Simulation summary

At the r²SCAN+rVV10 level, the etch step (*Si)GeHF2 + HCl(g) → *SiH + GeHClF2(g) (HCl breaking the last Ge-Si back bond) on Si(111):H (1 H per top Si) (1.15 nm² surface cell) (remark: not checked against measurements) shows an adsorption energy E_ads before reaction (negative = exothermic) of -0.27 eV, a net energy change from isolated reactants to isolated products of -0.16 eV, an energy of reaction from infinitely separated reactants to surface-bound products prior to desorption of -0.35 eV and an energy required to desorb the volatile reaction product of 0.19 eV.